Simulation summary

Crystal, Space group, System, Theory, Remark, Result
L12 Au3Ag, -, -, DFT (PBEsol), -, electron-phonon coupling constant λ 0.158; electrons' mean free path at 300 K 35.13 nm
A15 Mo3Si, Pm-3n, on the lattice of Mo3Ge, DFT (PBEsol), -, electron-phonon coupling constant λ 0.427; electrons' mean free path at 300 K 6.974 nm
fluorite-type ScH2, Fm-3m, -, r2SCAN meta-GGA, -, electron-phonon coupling constant λ 0.320; electrons' mean free path at 300 K 8.567 nm
CsCl-type RuGa, -, -, r2SCAN meta-GGA, -, electron-phonon coupling constant λ 0.507; electrons' mean free path at 300 K 5.905 nm
B1 HfC, -, biaxially strained by +0.5% in the (110) plane, DFT (PBEsol), -, electron-phonon coupling constant λ 0.180; electrons' mean free path at 300 K 23.43 nm
NiAs-type AuSn, -, biaxially strained by +3% in the (11-20) plane, DFT (PBEsol), -, electron-phonon coupling constant λ 0.514; electrons' mean free path at 300 K 9.923 nm
rock-salt TiN, -, -, r2SCAN meta-GGA, -, electron-phonon coupling constant λ 0.758; electrons' mean free path at 300 K 3.720 nm
B2 PdCu, Pm-3m, -, DFT (PBEsol), -, electron-phonon coupling constant λ 0.114; electrons' mean free path at 300 K 27.39 nm
Ta3Al5, P4/mmm, -, DFT (PBEsol), doubtful, electron-phonon coupling constant λ 0.686
ZnLa, Pm-3m, on the lattice of MgLa, r2SCAN meta-GGA, -, electron-phonon coupling constant λ 1.131; electrons' mean free path at 300 K 1.865 nm
Cu3Al, Pm-3n, -, DFT (PBEsol), -, electron-phonon coupling constant λ 0.347; electrons' mean free path at 300 K 10.48 nm
B2 RhAl, Pm-3m, -, r2SCAN meta-GGA, -, electron-phonon coupling constant λ 0.116; electrons' mean free path at 300 K 59.83 nm